Simulation summary

compound & symmetry & functional & remark & magnetic moment [μB per atom] \\
\hline
AlInP2 & I-42d, no. 122 & r2SCAN+rVV10 & - & 0.00 \\
SbNOF6 & P21, no. 4 & r2SCAN+rVV10 & - & 0.00 \\
MgCu2GeO4 & C2/m, no. 12 & r²SCAN & - & 0.00 \\
MnNi3O4 & Pm-3m, no. 221 & r2SCAN+U & - & 0.00 \\
VCrPb2O7F & P21, no. 4 & r2SCAN+U & - & 0.00 \\
B2CN2 & Pmn21, no. 31 & HSE06 & - & 0.00 \\
Ba2AuInO4 & P4/mmm & r²SCAN & - & 0.00 \\
InAc4Te3 & Pm-3m, no. 221 & r2SCAN+rVV10 & - & 0.00 \\
V3InO9 & C2/m, no. 12 & r2SCAN+rVV10 & - & 0.00 \\
Zr2ScN2S2 & R-3m, no. 166 & rev-vdW-DF2 & - & 0.00 \\
YWB4 & Pbam & HSE06 & - & 0.00 \\
TiFeSr2O6 & Fm-3m, no. 225 & r²SCAN & - & 0.00 \\
Au5Pd4Sm & P4/m, no. 83 & r²SCAN & 4f moments left out & 0.00 \\
Tc4VSi3 & I4/mcm, no. 140 & r²SCAN & - & 0.00 \\
ScMo2SiS7 & P312 & r²SCAN & - & 0.00 \\
Ti8Ga8Ac8Sr7BaO48 & F-43m, no. 216 & PBE0 & - & 0.00 \\
CuBaAsSe3 & P-3, no. 147 & r2SCAN+rVV10 & - & 0.00 \\
TiNbC2 & R-3m & r²SCAN & - & 0.00 \\
olivine-type Mg2GeSe4 & - & r²SCAN & - & 0.00 \\
aluminum carbide & P-3m1, no. 164 & r²SCAN & - & 0.00 \\
Nb3TiO6 & R-3, no. 148 & r2SCAN+U & - & 0.00 \\
Au2FeCoO4 & R-3m, no. 166 & r2SCAN+U & - & 0.00 \\
FeMn2B4 & Immm, no. 71 & r²SCAN & - & 1.04 \\
SrLi2SiTe4 & Pnma, no. 62 & r2SCAN+rVV10 & - & 0.00 \\
titanium dinitride & I4/mmm, no. 139 & r²SCAN & - & 0.00 \\
Cd4SeS3 & R3m, no. 160 & r2SCAN+rVV10 & - & 0.00 \\
BeGeN2 & Pmc21, no. 26 & r²SCAN & - & 0.00 \\
CuRb3O2F2 & Pmma, no. 51 & r2SCAN+rVV10 & - & 0.00 \\
Bi2Ba & Cmcm, no. 63 & PBEsol & - & 0.00 \\
In3CdAsSe4 & R3m, no. 160 & HSEsol & - & 0.00 \\
VCrLi2O4 & P2/m, no. 10 & r2SCAN+U & the magnetic order is undecided & 0.12 \\
CoNaGe2O6 & C2/m, no. 12 & r²SCAN & - & 0.00 \\